NiMgAs (space group Pnma, orthorhombic) by r2SCAN+rVV10 => net magnetic moment 0.00 μB per atom
SnCs2Te3 (space group Cmce, orthorhombic) by r2SCAN+rVV10 => net magnetic moment 0.00 μB per atom
Bi4Zn3RhHf12Cs (space group Amm2, orthorhombic) by r2SCAN+rVV10 => net magnetic moment 0.00 μB per atom
ScW6O12 (space group R-3) by r2SCAN meta-GGA => net magnetic moment 0.00 μB per atom
Hf4Sc2RbB10O2 (space group P-6m2, hexagonal) by r2SCAN meta-GGA => net magnetic moment 0.00 μB per atom
UPt6Al (space group Cmmm) by r2SCAN meta-GGA => net magnetic moment 0.18 μB per atom
rhombohedral cesium germanium bromide (space group R3m, rhombohedral) by HSE06+D3 => net magnetic moment 0.00 μB per atom
RuZr35 (space group P-6m2, hexagonal) by r2SCAN meta-GGA => net magnetic moment 0.00 μB per atom
Zr3Ti6SbO20 (space group P1) by r2SCAN meta-GGA => net magnetic moment 0.00 μB per atom
Al2MgN2 (space group P63/mmc, hexagonal) by r2SCAN meta-GGA => net magnetic moment 0.00 μB per atom
RbMnCoAs2 (space group I-4m2) by r2SCAN meta-GGA (remark: the magnetic order is undecided) => net magnetic moment 0.22 μB per atom
PdMo2O8 (space group Pnnm) by HSE06 hybrid DFT => net magnetic moment 0.00 μB per atom
CdGeI4 (space group P-3m1, trigonal) by r2SCAN+rVV10 => net magnetic moment 0.00 μB per atom
ScMgLiTe3 (space group P-31m, trigonal) by r2SCAN+rVV10 => net magnetic moment 0.00 μB per atom
Zr4Sc21KAs20Te10 (space group C2/m, monoclinic) by r2SCAN meta-GGA => net magnetic moment 0.00 μB per atom
Li3Sb2P3O12 (space group P21/c, monoclinic) by r2SCAN meta-GGA => net magnetic moment 0.00 μB per atom
Zr30In5BBi18 (space group P-31m, trigonal) by r2SCAN meta-GGA => net magnetic moment 0.00 μB per atom
AlGa2Ir2 (space group Immm, orthorhombic) by r2SCAN meta-GGA => net magnetic moment 0.00 μB per atom
TiMgTeO6 (space group P312, trigonal) by r2SCAN meta-GGA => net magnetic moment 0.00 μB per atom
zinc antimonite (space group Pbcm, orthorhombic) by r2SCAN+rVV10 => net magnetic moment 0.00 μB per atom
Ag2BaGeS4 (space group I222, orthorhombic) by r2SCAN+rVV10 => net magnetic moment 0.00 μB per atom
Mg2CdZn2S5 (space group Pm) by r2SCAN meta-GGA => net magnetic moment 0.00 μB per atom
PaO(BO3) (space group Amm2) by r2SCAN+rVV10 => net magnetic moment 0.00 μB per atom
gamma-tin nitride by r2SCAN meta-GGA => net magnetic moment 0.00 μB per atom
BeCd3S4 (space group I-42m, tetragonal) by r2SCAN meta-GGA => net magnetic moment 0.00 μB per atom
InTiB (space group P-6m2, hexagonal) by DFT (PBEsol) => net magnetic moment 0.00 μB per atom
CsNb3Sb5 (space group P6/mmm) by r2SCAN+rVV10 => net magnetic moment 0.00 μB per atom
Sn3Ta2Zr3 (space group P63/mcm, hexagonal) by r2SCAN meta-GGA => net magnetic moment 0.00 μB per atom
strontium metatantalate (space group Imma, orthorhombic) by r2SCAN meta-GGA => net magnetic moment 0.00 μB per atom
Zn7Li9N8 (space group F-43m, cubic) by r2SCAN meta-GGA => net magnetic moment 0.00 μB per atom
NiIn4Nb5O20 (space group P2/c) by r2SCAN meta-GGA => net magnetic moment 0.00 μB per atom
CsHf5Zr2N8 (space group R-3m) by r2SCAN meta-GGA => net magnetic moment 0.00 μB per atom